{"formula": "amorphous InGaZnO4 of low density (5.53 g/cm³)", "case": "Zn atom (neighbours O at 1.99, 1.99 and 2.03 Å; H at 1.76 Å; nearest metal Ga at 2.89 Å; 1.76 Å from the defect) at an O vacancy holding one H (charge +1; as H on metal; the missing O was bonded to 3 In and 1 Zn; nearest metals In at 1.8 Å, In at 2.5 Å, In at 2.8 Å, In at 2.9 Å and Zn at 3.0 Å)", "xc": "DFT (r2SCAN)", "remark": "such values missed their lab check; a learned potential made the glass", "zinc-67 quadrupolar coupling C_Q [MHz]": 26.5, "asymmetry parameter η of the electric field gradient tensor": 0.51}